Formula; Symmetry; Theory; Remark; net magnetic moment μ [μB/atom]
ReIrAl4; Cmmm; r2SCAN; -; 0.00
Mn₁₁As₄Te₅; Cmme; r2SCAN+rVV10; -; 0.00
MnB₃; P6̄m2; r2SCAN; -; 0.00
Sc3O4; Fd-3m; r2SCAN; the magnetic order is undecided; 0.06
Pt₂NiIn; I4/mmm; r2SCAN; -; 0.00
Fr₄CuGaTe₄; I222; r2SCAN+rVV10; -; 0.00
LaScHfO₅; Fddd; r2SCAN; -; 0.00
LaNiInRuO₆; P2/c; r2SCAN+U; -; 0.00
ordered In₀.₅Ga₁.₅O₃; R3; r2SCAN; -; 0.00
Sr₃Au₂O₄; P4₂/nmc; r2SCAN; -; 0.00
MgPdInSb₃; Cm; r2SCAN+rVV10; -; 0.00
wurtzite-derived BeCN₂; -; r2SCAN; -; 0.00
ordered In₀.₅Ga₀.₅Sb₂; P3m1; r2SCAN+rVV10; -; 0.00
LaTh₃Co₂C₄H₂; C2; r2SCAN; the magnetic order is undecided; 0.08
Ru₃As₂; P1̄; r2SCAN+rVV10; -; 0.00
KTiS2; R-3m; HSE06; -; 0.00
La₄Co₃GeC₃; Pm3̄n; r2SCAN; -; 0.00
antimony tritelluride; Pnma; optB88-vdW; -; 0.00
ZnZrO3; Pc; r2SCAN; -; 0.00
Ni₆Ir; C2/m; r2SCAN; -; 0.76
AgSnTe₂; R3̄m; r2SCAN+rVV10; -; 0.00
Ti₆CN₂; P4₂/mnm; r2SCAN; -; 0.00
lithium nitrate; P6₁22; r2SCAN; -; 0.00
NiBBi; Pnma; r2SCAN+rVV10; -; 0.00